{"formula": "monoclinic HfO2(001)/amorphous SiO2 stack", "case": "Hf atom (bonded to 6 O at 1.95 to 2.33 Å; 2.2 Å from the defect's centre; 1.1 Å into the monoclinic HfO2 from the interface) at an O vacancy (charge +1; spin moment 1 μB; 0.8 Å into the monoclinic HfO2 from the interface) in a stack", "xc": "PBEsol ΔSCF on HSE06 geometries", "remark": "atoms' shifts narrowly missed their lab check; one small model of the interface; includes a move of the unpaired electrons, which photoemission may not show; the frozen core made Hf's shifts 21% too large in test molecules", "final-state contribution to the Hf 4f core-level shift relative to the average line inside defect-free monoclinic HfO2 [eV]": -0.21}